crystal	symmetry	functional	remark	formation energy [eV/atom]
CdGa2PbAs4	I-42m	LDA	-	-0.13
AgNiIn2Bi2	F222	rev-vdW-DF2	-	0.05
MgCd2HgSSe3	Pm	r2SCAN	-	-0.81
CsRbAuP	P2_1/m	RPA@r2SCAN	-	-0.52
MgCu2SiTe4	I-42m	OFR2	-	-0.29
Zr2O	P-31m	PBEsol	-	-1.93
Sc2HfVO	P4/mmm	HSE06	not the ground state; doubtful: it includes the strain energy of another functional's geometry	-1.17
MnGa2S2Se2	P1	SevenNet-l3i5 (machine-learned potential)	-	-0.63
ScAs3Se6	R3m	LDA	doubtful: it includes the strain energy of another functional's geometry	-0.51
Ag3Tl2BiO6	C2/m	r2SCAN+D4	-	-0.67
Rb2TiBr2Cl4	I4/mmm	LDA	doubtful: it includes the strain energy of another functional's geometry	-1.93
AlB3Sb2As2	Cm	PBEsol	-	0.28